According to DFT-LDA, wurtzite ZnO alloyed with Ca at 33.3% of the cation sites (zero stress, one Zn32Ca16O48 special quasirandom structure (SQS), single-domain) (remark: not checked against measurements) has a piezoelectric coefficient e33 of 1.91 C/m2, a piezoelectric coefficient e31 of -0.66 C/m2, a piezoelectric coefficient e15 of -0.43 C/m2 and a thin-film piezoelectric stress constant e31,f (clamped) of -2.26 C/m2.

According to r2SCAN+rVV10, Pca2_1 Hf0.5Zr0.5O2:(Al,Si) with 12.5% Al and 6.25% Si on the cation sublattice and 3.12% charge-compensating V_O on the O sublattice (cell and ions relaxed to zero stress, single Hf13Zr13Al4Si2O62 SQS cell, single-domain state, 1 along the long axis, 3 along P measured from the fluorite phase) (remark: not checked against measurements; the polar phase is strongly distorted; functionals disagree widely) has a piezoelectric coefficient e33 of -1.51 C/m2.

According to r2SCAN+rVV10, wurtzite AlN co-doped with Ca (8.33% of cation sites) and Zr (8.33% of cation sites) ((0001) film, equibiaxial strain +2%, one SQS realization (Al40Ca4Zr4N48), single polarization domain) (remark: not checked against measurements) has a piezoelectric coefficient e33 of 2.23 C/m2, a piezoelectric coefficient e31 of -0.54 C/m2, a piezoelectric coefficient e15 of -0.22 C/m2 and a thin-film piezoelectric stress constant e31,f (clamped) of -1.57 C/m2.

At the DFT (PBEsol) level, wurtzite AlN co-doped with Zn (8.33% of cation sites) and Ti (8.33% of cation sites) ((0001) film, equibiaxial strain +1%, one SQS realization (Al40Zn4Ti4N48), single polarization domain) (remark: not checked against measurements) shows a piezoelectric coefficient e33 of 2.10 C/m2, a piezoelectric coefficient e31 of -0.57 C/m2, a piezoelectric coefficient e15 of -0.22 C/m2 and a thin-film piezoelectric stress constant e31,f (clamped) of -1.44 C/m2.